DFT results

Calculations on O on B's site beside O on N's site in free-standing monolayer h-BN with r²SCAN+rVV10 (remark: the same atoms are lower as another defect; depends on the cell's size; not checked against measurements) yield a binding energy (positive if they attract) (between neutral defects) of 5.86 eV. With r²SCAN+rVV10, we obtain for Co on Mo's site beside an adatom of H in free-standing monolayer 2H-MoS2 (remark: not checked against measurements) a binding energy (positive if they attract) (between neutral defects) of 2.13 eV.